Computed values

SiO2 (amorphous, surface OH: 4.1 nm⁻²), loss peak (mostly the O-H stretch of OH bonded to Si; the higher in wavenumber of 2 such) in the infrared difference spectrum (after less before, reacting groups only, field normal to the surface, 20 cm-1 line width) of the step O-H* + Si2Cl6 → O-Si(SiCl3)Cl2* + HCl (SiCl3 = trichlorosilyl), in-plane cell area of 1.5 nm² by r2SCAN+rVV10 (remark: not checked against measurements; one small patch, and a learned potential made the glass; the product may have lower forms) => infrared (IR) absorption intensity lost per simulation cell, as for one line of the same height 60 km/mol
sulfur substituted for one titanium atom lying 1.3 Å beneath the aluminum-terminated (110) surface of gamma TiAl, hkl relative to the axes of the 4-atom unit cell by rev-vdW-DF2 (remark: this method missed its lab check on pure metals) => substitution energy of S for Ti (S referenced to gas-phase H2S minus H2, Ti to solid Ti) -0.44 eV, E_seg (vs. equivalent site 4.2 Å deep, negative when this site is preferred) -0.42 eV
single K atom on free-standing graphene with a six-atom vacancy (one ring removed) whose 6 edge atoms are substituted by O by HSE06+rVV10 on r2SCAN+rVV10 geometries (remark: the same calculation in r2SCAN+rVV10 missed its lab check) => binding energy at the most stable site, relative to the free atom (positive = bound) 2.31 eV, energy relative to an adatom on the pristine sheet at its deepest site -0.97 eV
gas-phase ligand-transfer reaction leading from TiCl4 + Al(N(CH3)2)3 to Ti(N(CH3)2)Cl3 + Al(N(CH3)2)2Cl by r2SCAN-D4//ωB97X-D3(BJ) (remark: not checked against measurements) => 298 K reaction enthalpy -51.5 kJ mol⁻¹
SiC (space group P63mc), 4H polytype, in tension along [2-1-10], other stresses relaxed by DFT (r2SCAN) => dilatation at 30% applied strain in tension 17.0 %, dilatation at 32.5% applied strain in tension 17.6 %, dilatation at 35% applied strain in tension 18.1 %, dilatation at 37.5% applied strain in tension 18.5 %
amorphous InGaZnO_x (In/Ga/Zn molar ratio 1/1/4), Zn atom (bonded to 4 O at 1.92 to 2.09 Å), non-defective cell, melt-quench realization 1 by HSE06 on r2SCAN geometries (remark: such values missed their lab check; a learned potential made the glass) => ⁶⁷Zn quadrupole coupling constant (C_Q) 20.4 MHz
unsupported 6-cation-layer (001) slab cleaved from ferroelectric o-Hf0.5Zr0.5O2 (Pca21), polar axis c, Hf and Zr in alternate planes, with 2 × (O replaced by NH) on each face per 26 Å² cell, faces named by its polarization as cut by r2SCAN+rVV10 (remark: not checked against measurements; the film left that phase as it relaxed, and what it became depends on the search) => average net cation charge from Bader analysis in cation layer 1, counted from the face with positive bound charge 2.52 e, average net cation charge from Bader analysis in cation layer 2, counted from the face with positive bound charge 2.63 e, average net cation charge from Bader analysis in cation layer 3, counted from the face with positive bound charge 2.66 e, average net cation charge from Bader analysis in cation layer 4, counted from the face with positive bound charge 2.66 e, average net cation charge from Bader analysis in cation layer 5, counted from the face with positive bound charge 2.63 e, average net cation charge from Bader analysis in cation layer 6, counted from the face with positive bound charge 2.52 e
Cp adsorbed on Al/Rh-terminated RhAl(110) by optB88-vdW//rev-vdW-DF2 (remark: the same calculation in rev-vdW-DF2 missed its lab check) => formation energy relative to CH4(g) and H2(g) 4.94 eV
a-InGaZnO4 functionalized with OH at 6.9 groups/nm², Si atom (in Cl4Si2; bonded to 3 Cl and Si) of the adsorbed product of the step O-H* + O-Si(SiCl3)Cl2* → (O)2Si(SiCl3)Cl* + HCl (earlier: Si2Cl6 binds at O-H and loses Cl as HCl; SiCl3 = trichlorosilyl), adsorption density 0.86 nm⁻² by r2SCAN on r2SCAN+rVV10 geometries (remark: one small patch, and a learned potential made the glass; the surface is metastable, as it has a lower form; the product may have lower forms) => ground-state Bader charge of Si 1.95 e, net Bader charge of the core-ionized silicon atom, core-hole charge included 1.34 e, ΔN_Bader of the adsorbate (core-hole state minus ground state, overestimates charge transfer) 0.15
dissociation of adsorbed CCCC into 2 adsorbed C2 on the Al-terminated RuAl(100) surface by rev-vdW-DF2 => d(C–C) at the saddle point for the bond being cleaved 1.91 Å, imaginary frequency of the transition state (magnitude, rigid slab) 403 cm^-1, q_Bader(ads) at the TS -3.70 e, E_ZPE(TS) − E_ZPE(IS) -0.04 eV
Rh(EtCp)(CO) adsorbed on Rh(111) by rev-vdW-DF2 (remark: this method missed its lab check) => formation energy relative to Rh(s), CH4(g), H2O(g) and H2(g) 6.67 eV
SiH3Cl adsorbed on Ru(0001)-(2×2)-O with 0.25 ML O in hcp hollows, molecular adsorbate, areal density 0.99 nm⁻² by r2SCAN+rVV10 (remark: not checked against measurements; at best metastable, as a reacted form is lower in r2SCAN+rVV10) => energy of adsorption, negative when adsorption is favorable -0.82 eV